Calculated properties

rhombohedral Zr4PbC3 (R-3m)
functional: r²SCAN
density: 7.95 g/cm³
energy above competing phases: 22 meV/atom
cohesive energy: 6.95 eV/atom
states at Fermi level: 0.32 per eV per atom

monoclinic Cr5Se8 (C2/m)
functional: r²SCAN
density: 5.56 g/cm³
energy above competing phases: 4 meV/atom
cohesive energy: 3.69 eV/atom
states at Fermi level: 0.29 per eV per atom